We ran r2SCAN+rVV10 with HSE06 band edges on V$_{Ca}$ in barium calcium telluride Ba$_2$CaTe$_3$ (P-3m1, no. 164) and found that its emission FWHM at room temperature for electron capture in charge state +2 is 0.45 eV.
When a delta-TiN(111) slab (outermost layer a half layer of Ti, subsurface N) is calculated with r2SCAN meta-GGA, the electron work function is 3.74 eV. Measurements on TiN (Fm-3m) find a work function of 3.74 eV.
We ran r2SCAN+rVV10 with HSE06 band edges on Vac$_{Ag}$ in VAg$_3$Se$_3$S (R3m, no. 160) (in the growth that favours it most) and found that its formation energy in the 0 charge state with the Fermi level at the valence band maximum is 0.55 eV and its formation energy in the -1 charge state with the Fermi level at the valence band maximum is 0.75 eV.
When a (11-1)-oriented surface of potassium iron oxide K$_3$FeO$_3$ (C2/m, no. 12) (outermost layer K, subsurface K$_2$O) is calculated with r2SCAN+U, the outward relaxation of surface K atoms relative to the slab center is -0.21 angstrom.